Computed values

Ti4SbN2S [P-6m2], (11-20) slab, 4.8 Å film | PBEsol | surface energy σ 1.72 J m-2
Ca2RhF8 [C2/m], (001) slab, 4.2 Å film | HSE12s (remark: doubtful: this k-mesh is coarse for a metal) | ionization energy 10.38 eV
Pt2NiSi4 [R-3m], (10-11) slab, 9.7 Å film | HSE12s | workfunction 4.88 eV
Ti10CuSb5 [C2], zirconium on the titanium site (6-fold site), 1 in 20 | r2SCAN+SOC | density of electronic states g(E) within roughly 0.4 eV on either side of the Fermi level 0.852 states/eV per atom
NbRh5Si [P4/mmm], neutral silicon on the rhodium site (11-fold site), 28-atom cell | HSE06 | density of electronic states g(E) within roughly 0.4 eV on either side of the Fermi level 0.479 states/eV per atom
Ge3C2 [Imm2], neutral hydrogen interstitial, 30-atom cell, Ge-rich | LDA (remark: doubtful: it includes the strain energy of another functional's geometry) | defect formation energy 0.99 eV
Pd3Ag2Al [C2/m] | r2SCAN | density of electronic states g(E) within roughly 0.4 eV on either side of the Fermi level 0.252 states/eV per atom
AgC2O2 [P2_1/c] | mBEEF (remark: doubtful: it includes the strain energy of another functional's geometry) | ΔEf -0.50 eV/atom
Ba5Zn3Cd3 [P-6m2] | PET-OMat-S (machine-learned potential) | ΘD (elastic) 118.2 K
Zr3Se2Te4 [P-3m1], bismuth on the zirconium site (next to 6 Te), 1 in 12 | PET-MAD-S 1.6 (machine-learned potential) (remark: doubtful: it includes the strain energy of another functional's geometry) | energy of substitution 3.34 eV
Ti2NbAl3 [Cmmm] | PET-OMat-S (machine-learned potential) (remark: without LO-TO splitting) | maximum zone-center phonon frequency (no LO-TO splitting) 303 cm⁻¹
AuCu [I41/amd], (101) surface, 10.3 Å film | PBEsol | surface energy σ 1.65 J m-2
ScAgZn2 [F-43m], palladium on the silver site, 1 in 8 | MACE-MPA-0 (machine-learned potential) | energy of substitution -1.07 eV
Mg4La2PtAg [Amm2] | vdW-DF2 | density of electronic states g(E) within roughly 0.2 eV on either side of the Fermi level 0.584 states/eV per atom
MgBiS2Br [C2/m] | PBEsol | V/N 23.2 Å³ per atom
GaNbO4 [Pnc2], (010) slab, 7.0 Å film | r2SCAN | surface energy σ 1.81 J m-2